DFT results

T′-La$_2$CuO$_4$, Cu-site Sb (SbCu), on 1 of 5 sublattice sites by PBEsol+DMFT -> largest lasting moment of a d shell in the paramagnet 0.044 μB, largest instantaneous moment of a d shell 0.503 μB
BaV$_2$P$_2$ [I4/mmm, tetragonal], P-site C (C$_{\mathrm{P}}$), on 1 of 10 sublattice sites by DFT-r2SCAN -> density of states within about 0.4 eV of the Fermi level 0.636 states/eV per atom
HfRhPdSn [F$\bar{4}$3m, cubic], (110) surface plane, film thickness 9.2 Å by DFT-HSE06 (remark: doubtful: it includes the strain energy of another functional's geometry) -> surface energy 1.41 J/m²
Ta$_2$Pt [I4/mcm, tetragonal] by EAM (force field) -> bulk modulus 195 GPa
Nb2B3 [C2/c], Al substituting for B (site 1 of 3), 1 in 30 by r2SCAN+SOC -> density of states within about 0.4 eV of the Fermi level 0.280 states/eV per atom
TiNb [P4/nmm, tetragonal], (001) surface plane, film thickness 12.8 Å by DFT-PBEsol -> density of states within about 0.2 eV of the Fermi level 1.439 states/eV per atom
Co$_2$PdNi [P$\bar{6}$m2, hexagonal] by DFT-HSE06 -> density of states within about 0.4 eV of the Fermi level 0.359 states/eV per atom, spin polarisation near the Fermi level -33.19 %, largest spin moment on one atom 2.209 μB
GaAl2PAs2 [Immm] by DFT-r2SCAN -> energy of formation -0.21 eV per atom